First-principles data

r2SCAN+rVV10 run on La4SnBiTe2 (P2/m) finished: energy of formation = -1.52 eV/atom
r2SCAN+rVV10 run on Rb2CaEuSb2 (P-4m2) finished: energy of formation = -0.95 eV/atom
r2SCAN+rVV10 run on Cs2TaI2Br4 (I4/mmm) finished: energy of formation = -1.42 eV/atom
r2SCAN+U+rVV10 run on Rb3CoCl5 (I4/mcm) finished: energy of formation = -1.88 eV/atom
r²SCAN run on Nb4CoP (P4/mcc) finished: energy of formation = -0.45 eV/atom
r²SCAN run on Hf6FeSn2 (P-62m) finished: energy of formation = -0.32 eV/atom
r²SCAN run on La3NiSn (P63/mmc) finished: energy of formation = -0.49 eV/atom
r2SCAN+U run on Cs2NpBr5Cl (I4mm) finished: energy of formation = -1.98 eV/atom
r²SCAN run on Y2Ir2Sn (Immm) finished: energy of formation = -0.89 eV/atom
r2SCAN+rVV10 run on KRuBr5 (P-1) finished: energy of formation = -0.81 eV/atom
r2SCAN+rVV10 run on SrZnBr4 (I41/a) finished: energy of formation = -1.71 eV/atom
r2SCAN+rVV10 run on Sr2Bi2Te5 (P-3m1) finished: energy of formation = -1.02 eV/atom
r²SCAN run on Bi2ReO6 (Aea2) finished: energy of formation = -1.54 eV/atom
r²SCAN run on ScFe5Al7 (Imm2) finished: energy of formation = -0.35 eV/atom
r²SCAN run on La3Si5 (P-62c) finished: energy of formation = -0.75 eV/atom
r²SCAN run on Cs2Bi2Al2O7 (P-3m1) finished: energy of formation = -2.21 eV/atom
r2SCAN+U run on HgCoPuO6 (P-31c) finished: energy of formation = -1.57 eV/atom
r²SCAN run on WMo5 (Cmmm) finished: energy of formation = 0.00 eV/atom
r²SCAN run on lithium zinc vanadate (LiZnVO4) (Imma) finished: energy of formation = -2.31 eV/atom
r²SCAN run on Li2NbO2N (C2/c) finished: energy of formation = -2.11 eV/atom
r²SCAN run on LaPuO5 (C2/c) finished: energy of formation = -2.92 eV/atom
r²SCAN run on Nd3RuO7 (Amm2) finished: energy of formation = -2.92 eV/atom
r²SCAN run on La7Al (Fm-3m) finished: energy of formation = -0.06 eV/atom
r²SCAN run on SrAlGe (P63/mmc) finished: energy of formation = -0.56 eV/atom
r²SCAN run on Sr2Au4Ga3Ge (P-4m2) finished: energy of formation = -0.60 eV/atom
r²SCAN run on Yb2Co3Ga9 (Cmcm) finished: energy of formation = -0.40 eV/atom
r2SCAN+rVV10 run on LiBaCeSe3 (Cmcm) finished: energy of formation = -2.11 eV/atom
r2SCAN+U run on TlPuCl6 (R-3) finished: energy of formation = -1.53 eV/atom
r2SCAN+rVV10 run on C4H10O3S (P21/c) finished: energy of formation = -0.43 eV/atom
r²SCAN run on BaNiAs2 (Fmm2) finished: energy of formation = -0.79 eV/atom
r²SCAN run on Ca3EuTi4O12 (Pm) finished: energy of formation = -3.45 eV/atom
r²SCAN run on CsV(PO4)2 (C2/m) finished: energy of formation = -2.42 eV/atom